Simulation summary

Pd in Fm-3m, Zr substituting for Pd, 1 in 27
functional: r²SCAN
substitution energy: -4.26 eV

4Ha-NbSe2, Te_Se center (site 3 of 4), 1 out of 24
functional: rev-vdW-DF2
substitution energy: 0.73 eV

Fe2Co3Pt2Ni in C2, no. 5, B_Ni center, 1 out of 4
functional: HSE06
remark: doubtful: it includes the strain energy of another functional's geometry
substitution energy: 0.90 eV

Sn7Ge6Si3 in Pm, no. 6, In_Sn center (site 1 of 7), 1 out of 14
functional: PBEsol
substitution energy: 0.27 eV